Zr₂Sn (#194), on the lattice of Ti2Sn by DFT-PBEsol → calculated band gap 0.00 eV
AgCeCu₂ (#194) by PBEsol+SOC → calculated band gap 0.00 eV
C₁₀H₈Br₂F₂Sb₂Ni (#2) by hybrid DFT (HSE06) (remark: doubtful) → calculated band gap 0.31 eV
ScAl₅B₂N₈ (#156) by hybrid DFT (HSE06) → calculated band gap 3.45 eV
ZrNbSe₃Te (#6), +3% biaxial strain in the (001) plane by hybrid DFT (HSE06) → calculated band gap 0.00 eV
CoPdZnO4 (Imma) by BEEF-vdW → calculated band gap 0.00 eV
Pb₃O₄ (#55) by r²SCAN-L → calculated band gap 1.37 eV [observed: Pb3O4 (red lead, P42/mbc): band gap = 2.14 eV]
O1-NiO₂ by PBEsol+DMFT → calculated band gap 0.95 eV
C₂₀H₁₈ (#5), +2.4% biaxial strain in the (001) plane by HSE06+D3 → calculated band gap 3.97 eV
C₃H₃N₇O₃ (#2) by revPBE0 → calculated band gap 5.11 eV
PtNi2Ge4 (R-3m), -2.4% biaxial strain in the (0001) plane by optPBE-vdW → calculated band gap 0.00 eV
In2Ge2O7 (Fd-3m), +2.4% uniaxial strain along [110], other dimensions held by DFT (r2SCAN) → calculated band gap 1.76 eV [observed: unstrained In2Ge2O7 (C2/m): band gap = 4.43 eV]
C₁₀H₈N₂ (#14), +3% uniaxial strain along [001], other dimensions held by r²SCAN+D3(BJ) → calculated band gap 3.36 eV
Pd4CuGa (C2/m) by BEEF-vdW → calculated band gap 0.00 eV
RbCuMnTe2 (I-4m2), +2.4% uniaxial strain along [001], other dimensions held by hybrid DFT (HSE06) → calculated band gap 1.79 eV
PbCd₃Te₄ (#160) by DFT (r2SCAN) → calculated band gap 1.30 eV
Ba₃SrNi₄O₈ (#44), +1% uniaxial strain along [001] by hybrid DFT (HSE06) → calculated band gap 2.88 eV
Sr₂CoWO₆ (#225) by vdW-DF-cx → calculated band gap 0.00 eV
monoclinic Pt₃Si, -2% biaxial strain in the (100) plane by TM → calculated band gap 0.00 eV
Cu3InO6 (Cmmm) by PBEsol+DMFT → calculated band gap 0.00 eV
CuInNiSn2 (P3m1) by DFT-PBEsol → calculated band gap 0.00 eV
monoclinic AlNbO₄, +1.5% uniaxial strain along [010], other dimensions held by GW (G0W0@HSE06) → calculated band gap 6.13 eV
Bi₁₀Te₃ (#166) by DFT (LDA) → calculated band gap 0.00 eV
Ge4SiC5 (R3m), at 8 GPa by hybrid DFT (HSE06) → calculated band gap 0.00 eV
Mg₂Y₃Sn (#164), +2.4% biaxial strain in the (0001) plane by DFT (r2SCAN) → calculated band gap 0.00 eV
Au₂AgCu₂Zn₂ (#12) by DFT (r2SCAN) → calculated band gap 0.00 eV
thiourea (CH4N2S) (Pnma), +2.4% uniaxial strain along [001], other dimensions held by HSE06+D3 → calculated band gap 4.69 eV
WMo₂S₂Te₄ (#156), -1% uniaxial strain along [11-20] by vdW-DF2 → calculated band gap 0.00 eV
Ca₃Ga₃Sn₂VO₁₄ (#150), on the lattice of Ca3Al3Sn2VO14 by hybrid DFT (HSE06) → calculated band gap 3.23 eV
Tl₂MnF₄ (#139), on the lattice of Cs2MnF4 by r²SCAN0 → calculated band gap 4.24 eV
Ba₄Hg₂AsP₃ (#1), Cm order with 44% unlike pairs by r²SCAN0 → calculated band gap 1.57 eV
orthorhombic perovskite CaZrO₃, +0.8% biaxial strain in the (010) plane by hybrid DFT (HSE06) → calculated band gap 5.62 eV